Crystal  Symmetry  Case  Method  Remark  Result
dinickel silicide (Ni$_{2}$Si)  Pnma  migration of the chlorine interstitial, in the fastest direction, along [010]  r2SCAN+rVV10 + harmonic transition-state theory on rescaled r2SCAN geometries and vibrations  not checked against measurements; the small cell strains the interstitial, raising its energy; the small cell strains the saddle, raising its energy; an unconverged hop may be higher; most of the impurity would be trapped at vacancies, so a measured diffusivity would be lower  log10 of the diffusion coefficient in m²/s at 100 °C -15.0; log10 of the diffusion coefficient in m²/s at 400 °C -11.1; log10 of the diffusion coefficient in m²/s at 800 °C -9.4; diffusion activation energy Q (from the slope of the Arrhenius plot at 400 °C) 0.64 eV; log₁₀[D₀/(m² s⁻¹)] at 400 °C -6.4
non-crystalline Ga-Zn oxide of metal composition Ga:Zn = 5:1  -  Ga atom (neighbours O at 1.87, 1.88, 1.89 and 2.09 Å; H at 1.63 Å; nearest metal Ga at 2.65 Å; 1.63 Å from the defect) at an O vacancy holding one H (charge -1; as H on metal; the missing O was bonded to 2 Ga and 2 Zn; nearest metals Zn at 1.6 Å, Ga at 1.8 Å, Ga at 2.1 Å, Zn at 2.2 Å and Ga at 3.2 Å)  HSE06 ΔSCF on r2SCAN geometries  not checked against measurements; a learned potential made the glass; metals trap two of the electrons; without the cell's charged background, about 0.2 eV higher per unit of positive charge  XPS chemical shift ΔE$_{b}$ of the Ga 2p level relative to its mean in the defect-free film -0.37 eV
non-crystalline In-Zn oxide of metal composition In:Zn = 1:2  -  O atom (bonded to 2 In and 2 Zn; 3.50 Å from the defect) at an O vacancy (charge +2; the missing O was bonded to 1 In and 3 Zn; nearest metals Zn at 1.9 Å, Zn at 2.3 Å, In at 2.3 Å, Zn at 2.6 Å and Zn at 2.9 Å)  r2SCAN  such values missed their lab check; a learned potential made the glass  electric quadrupole coupling constant C_Q of the O-17 nucleus -1.62 MHz; asymmetry parameter of the nuclear quadrupole interaction 0.87
amorphous In-Ga-Zn oxide (In:Ga:Zn = 3:2:1)  -  O atom (bonded to 2 In and 1 Ga; 2.93 Å from the defect) at interstitial H (charge -1; as a hydroxyl; nearest metals In at 2.4 Å, Zn at 2.4 Å, In at 2.5 Å, Ga at 2.6 Å and In at 3.1 Å)  LAK on r2SCAN geometries  such values missed their lab check; a learned potential made the glass; metals trap two of the electrons, and in HSE06 such forms are almost never as stable as charge +1  electric quadrupole coupling constant C_Q of the O-17 nucleus 4.52 MHz
reaction Al(N(CH3)2)3* + Ni(tmeda)Cl2* → Al(N(CH3)2)3Cl* + Ni(tmeda)Cl* on Al-terminated NiAl(100)  -  tmeda: tetramethylethylenediamine  harmonic transition-state theory on r2SCAN+rVV10//rev-vdW-DF2  the same calculation in rev-vdW-DF2 missed its lab check on barriers; a much lower path may exist  log10(k$_{f}$/s⁻¹) at 200 °C, per site at unit coverages -12.4; log10(k$_{f}$/s⁻¹) at 300 °C, per site at unit coverages -7.7; log10(k$_{f}$/s⁻¹) at 400 °C, per site at unit coverages -4.5; log10 k$_{b}$ (s⁻¹ per site, unit coverages) at 300 °C -6.1
Ti$_{2}$CN  I4$_{1}$/amd  V_C–B complex, B next to 6 Ti  r2SCAN  not checked against measurements; the lone vacancy reconstructs, with one N atom moved from its own site to a site of C  vacancy trapping energy of interstitial boron neglecting zero-point energy (positive when trapping is favorable) 3.97 eV; binding energy E$_{b}$ between the vacancy and the B interstitial (zero-point vibrations included, positive if binding is favourable) 4.00 eV
Si(111) with every top Si atom bearing a single H  -  etch step (*Si)3SiF + F(g) → (*Si)2SiF2 + *Si• (F• breaking the Si-Si back bond), 1.15 nm² cell  HSE06-D3(BJ)//r2SCAN+rVV10  this method missed its lab check on barriers; a barrierless path may exist; its electronic state is in doubt; semilocal DFT tends to lower or remove radicals' barriers; the etchant has already bound at the start; the saddle covers only part of the step; the saddle may be that of another motion  reverse activation energy 1.10 eV
the transition state of the gas-phase protolysis WO2Cl2 + CH3C(O)OH → WO2(CH3C(O)O)Cl + HCl  -  singlet path  ωB97X-D3(BJ)  -  imaginary frequency ν‡ (absolute value) 58 cm⁻¹; Hirshfeld group charge Q of the atoms originating from the first reactant 0.02 e
non-crystalline In-Zn oxide of metal composition In:Zn = 1:3  -  O atom (bonded to 2 In and 2 Zn; 3.30 Å from the defect) at interstitial H (charge +1; as a hydroxyl; nearest metals Zn at 2.3 Å, Zn at 2.4 Å, In at 2.6 Å, In at 2.8 Å and In at 2.9 Å)  r2SCAN  such values missed their lab check; a learned potential made the glass  electric quadrupole coupling constant C_Q of the O-17 nucleus -2.83 MHz; asymmetry parameter of the nuclear quadrupole interaction 0.61
near-interfacial V_O defect with one F atom added, a-La$_{2}$O$_{3}$ on a-SiO$_{2}$  -  2.4 Å into the amorphous La2O3 from interface 1  HISS  one site in one model; shallow levels aren't counted; includes a wider rearrangement of the stack  energetically favored charge state with the Fermi level at the top of the valence band of amorphous La$_{2}$O$_{3}$ 1 e; q(E$_{F}$ = E$_{CBM}$), a-La$_{2}$O$_{3}$ -1 e
amorphous In-Ga-Zn-O (In:Ga:Zn = 3:1:1)  -  O atom (bonded to 1 In, 1 Ga and 1 Zn at 1.78 to 2.10 Å), defect-free, quenched sample 6  r2SCAN with semicore states  such values missed their lab check; a learned potential made the glass  electric quadrupole coupling constant C_Q of the O-17 nucleus 4.92 MHz
bare β-Si$_{3}$N$_{4}$ (10$\bar{1}$0) surface  -  Cl atom (in Cl2Zr; bonded to Zr) of reacted ZrCl4 (split into Cl2Zr (on N and Si) and 2 × Cl (on Si)), coverage 0.76 per nm²  HSE06 ΔSCF on r2SCAN+rVV10 geometries  not checked against measurements; other products may be lower  Cl 2p3/2 BE shift (reference: Cl attached to Zr in ZrCl$_{4}$ vapor) -0.94 eV